Simulation summary

[HSE06+D3(BJ)] AlTe (space group R3m): computed smallest direct gap = 2.429 eV
[HSE06] monoclinic Ga3Al2As3P2 (space group Cm), +1.5% [001]/[010] shear strain: computed smallest direct gap = 2.155 eV, energy relative to the unstrained cell = 0.959 meV/atom, shear stress = 0.935 GPa
[r2SCAN50] hexagonal perovskite Ba5Ta4O15, +0.8% [1-100] uniaxial strain: computed smallest direct gap = 7.931 eV, energy relative to the unstrained cell = 0.629 meV/atom, uniaxial stress, positive in tension = 1.784 GPa
[HSE06] cubic CaAgRhH6 (calcium silver rhodium hydride) (space group F-43m), +0.75% [001] uniaxial strain: computed smallest direct gap = 4.640 eV
[r2SCAN+D3(BJ)] BTe (space group P-3m1): computed smallest direct gap = 2.807 eV
[LAK] orthorhombic NaTl3Br4 (sodium thallium bromide) (space group Cmmm), +1% [010] uniaxial strain: computed smallest direct gap = 2.530 eV
[rev-vdW-DF2] tetragonal NaTlS (sodium thallium sulfide) (space group P4/nmm), at the lattice parameters of AgTlS: computed smallest direct gap = 1.666 eV
[HSE06] monoclinic YK2BiSeS3 (space group Pm), at the lattice parameters of YTl2BiSeS3: computed smallest direct gap = 2.893 eV
[GLLB-SC] triclinic SiAsS (space group P-1): computed smallest direct gap = 2.861 eV
[AM05] tetragonal CsKLi2Te2 (cesium potassium lithium telluride) (space group P4mm): computed smallest direct gap = 2.378 eV
[LDA] rhombohedral CdS (cadmium sulfide) (space group R3m): computed smallest direct gap = 0.841 eV; vs lab value: CdS (hexagonal, P63mc): band gap 2.42 eV
[HSE06] hexagonal ordered Hg0.5Zn0.5Se (space group P63mc): computed smallest direct gap = 0.730 eV